DFT results

4H-SiC (P63mc, no. 186), calcium at the silicon position (Ca_Si), 4H structure, k site of the Si sublattice, defect charge -2, 1e20 defects per cm³, phonon-carrier scattering excluded / HSE06 (partly with r2SCAN force constants) + T-matrix and Boltzmann transport (remark: the same calculation in r2SCAN missed its lab check on dopants that give free carriers; the defect's scattering is probably a little low; from a small supercell, whose images affect the defect strongly) / average phonon-defect scattering rate at 2 THz 0.60 ns⁻¹ / average phonon-defect scattering rate at 3 THz 4.7 ns⁻¹ / average phonon-defect scattering rate at 4 THz 52 ns⁻¹ / average phonon-defect scattering rate at 6 THz 160 ns⁻¹ / average phonon-defect scattering rate at 8 THz 110 ns⁻¹ / average phonon-defect scattering rate at 12 THz 85 ns⁻¹
beta-Ga2O3, nitrogen at the oxygen position (N_O), three-coordinate oxygen site (two Ga_tet neighbors), defect charge -1, electron–phonon scattering not included, 1 × 10²⁰ defects per cm³ / HSE06 (partly with r2SCAN force constants) + T-matrix and Boltzmann transport (remark: the same calculation in r2SCAN missed its lab check on dopants that give free carriers; the defect's scattering is probably a little low) / average phonon-defect scattering rate at 1.5 THz 0.25 ns⁻¹ / average phonon-defect scattering rate at 2 THz 1.4 ns⁻¹ / average phonon-defect scattering rate at 3 THz 4.5 ns⁻¹ / average phonon-defect scattering rate at 4 THz 22 ns⁻¹ / average phonon-defect scattering rate at 6 THz 36 ns⁻¹